DFT results

Crystal, Symmetry, Method, Result, expt.
CaCO3, Ama2, HSE06, calculated bandgap 6.62 eV, -
cubic FeRhSn, F-43m, PBE, largest atomic magnetic moment 2.96 μ_B; net magnetization 0.63 T; modulus of the electron spin polarization P(EF) 100 %; E(lowest non-FM order) − E(FM) 152 meV per magnetic atom, -
cubic sodium niobate, -, HSE06, calculated bandgap 2.97 eV, "optical gap = 3.29 eV (cubic, powder, polymerised gel synthesis, UV-visible absorption)"
La2Y3Sb3As, P63/mcm, r²SCAN, density 6.35 g/cm^3; decomposition energy (negative if stable) 93 meV atom⁻¹; cohesive energy (E_coh) 4.73 eV/atom; DOS(EF) 0.72 per eV per atom, -
hexagonal KInTe, P6₃/mmc, r²SCAN, density 4.47 g/cm^3; decomposition energy (negative if stable) 210 meV atom⁻¹; cohesive energy (E_coh) 2.49 eV/atom, -
triclinic SrGa₂GeSe₆, P1, HSEsol, net magnetization 0.00 Bohr magnetons per atom, -
orthorhombic ScIr₂Si₂, Pbcm, r²SCAN, volume 14.9 A^3/atom, -
cubic Cs₂NaInF₆, Fm-3m, PBE, density 4.60 g/cm^3; decomposition energy (negative if stable) -42 meV atom⁻¹; cohesive energy (E_coh) 3.92 eV/atom, "density = 4.87 g/cm³ (K2NaCrF6 type, X-ray density)"